DFT results

Sc6As4SeS (C2)
functional: TM
electronic DOS in a window of about ±0.4 eV centered on the Fermi energy: 0.329 states/eV per atom

RhAsTe (P213)
functional: SCAN0
theoretical band-gap energy: 1.82 eV

Co4B6O13 (I-43m), Fe substitutional on Co (Fe_Co), sublattice concentration 1/8
functional: GGA-PBEsol
remark: not the ground state
substitution energy: -0.39 eV

Rh5Pt3 (P4/mmm), (110) surface, 9.6 Å film
functional: optB88-vdW
remark: doubtful
electronic DOS in a window of about ±0.2 eV centered on the Fermi energy: 1.777 states/eV per atom

Ba4Ta2O9 (P63/m), Cs substitutional on Ba (Cs_Ba) (site 2 of 3), sublattice concentration 1/8
functional: r²SCAN+D3(BJ)
theoretical widest band gap in the vicinity of the Fermi level: 4.289 eV
theoretical energy separation between the highest filled and lowest empty states: 0.000 eV

LiNbIrAl (F-43m)
functional: vdW-DF3-opt2
remark: doubtful: the gap is so narrow that the bands may be crossed or inverted
theoretical band-gap energy: 0.02 eV

ZrPt2S3Se3 (P3m1), Cl substitutional on Se (Cl_Se) (site 2 of 3), sublattice concentration 1/12
functional: r²SCAN+D3(BJ)
substitution energy: 0.62 eV

RuCoPbO6 (P312)
functional: HSE
remark: doubtful: it includes the strain energy of another functional's geometry
E_f: -0.86 eV/atom

Fe2P-type Pd2Si
functional: r²SCAN+SOC
electronic DOS in a window of about ±0.4 eV centered on the Fermi energy: 0.213 states/eV per atom

InSeO3F (P21/m), P substitutional on O (P_O) (2-fold site), sublattice concentration 1/12
functional: r²SCAN+D3(BJ)-ATM
substitution energy: 4.80 eV

HfNbAu(100) surface (P4/nmm), 3.4 Å slab
functional: GGA-PBEsol
electronic DOS in a window of about ±0.2 eV centered on the Fermi energy: 0.951 states/eV per atom

CaHgO2 (R-3m), (11-20) surface, 7.1 Å film
functional: HSE
conduction band minimum below the vacuum level: 1.92 eV